{"compound": "rh-diindium trioxide", "system": "-1% isotropic strain within the (0001) plane", "method": "PBE", "computed band gap [eV]": 1.0, "expt.": "unstrained In2O3 (corundum (α), R-3c): optical gap = 3.7 eV"}
{"compound": "cubic GeTiO₃", "space_group": "Pm3̄m", "method": "r2SCAN0", "computed band gap [eV]": 4.1}
{"compound": "hexagonal TaMoSb₂Cl₂", "space_group": "P6̄m2", "method": "r2SCAN+rVV10", "computed band gap [eV]": 0.0}
{"compound": "monoclinic MgAl", "space_group": "P2/m", "system": "[001] axis strained uniaxially by +0.5%", "method": "r2SCAN", "computed band gap [eV]": 0.0, "expt.": "unstrained MgAl (phase not stated): band gap = 0 eV (metallic, no gap)"}